1. HfZr2N3 (010) surface (space group Immm, No. 71), 4.5 Å film: DFT (LDA) density of states N(E) averaged over approximately E_F ± 0.2 eV 0.422 states/eV per atom
2. ZrTa2C3 (space group P-3m1, No. 164): DFT-PBEsol density of states N(E) averaged over approximately E_F ± 0.4 eV 0.296 states/eV per atom
3. CdHgZnTe3 (010) surface (space group Imm2, No. 44), 4.5 Å film: DFT-PBEsol electron affinity χ 3.61 eV
4. YB4 (space group P4/mbm), (100) surface, 10.6 Å film: DFT-r2SCAN density of states N(E) averaged over approximately E_F ± 0.2 eV 0.225 states/eV per atom
5. Ti3NiSi4 (space group Pm), Ge substituting for Si (10-fold site), 12.5% Ge: DFT-r2SCAN density of states N(E) averaged over approximately E_F ± 0.4 eV 0.495 states/eV per atom
6. Be3CuO4 (space group Amm2, No. 38), F on the O site (next to 4 Be), 1 in 16: DFT-r2SCAN (remark: doubtful) density of states N(E) averaged over approximately E_F ± 0.4 eV 0.140 states/eV per atom, spin polarization near the Fermi level -86.56 %
7. Ag2SbPS6 (space group Cm, No. 8): MS2 (remark: doubtful: it includes the strain energy of another functional's geometry) ΔE_mix vs. C2/m AgPS3 and C2/m AgSbS3 10.22 meV/atom
8. BiSbSTe2 (space group R3m, No. 160), freestanding sheet, 3 layers: PBE+D3(BJ) energy of cleavage 0.44 J/m^2
9. Sb4SeSTe4, freestanding sheet: DFT-PBEsol (remark: doubtful) ionization energy 5.60 eV
10. BiSeI (bismuth selenoiodide) (space group Pnma, No. 62), (010) surface plane, 8.4 Å film: DFT-PBE ionization energy 5.75 eV; vs experiment: BiSeI (Pnma): ionisation energy 6.3 eV (approximate, BiOI contamination on sample surface)
11. SnGe3C4 (space group Pm, No. 6): DFT-HSE06 (remark: doubtful: the step to a band edge, which was taken from another method's bands, may not hold here) theoretical band-gap energy 0.63 eV
12. NaCdP (space group P63mc, No. 186): DFT-HSE06 theoretical widest band gap in the vicinity of the Fermi level 0.898 eV, theoretical ε(lowest unoccupied) − ε(highest occupied) 0.898 eV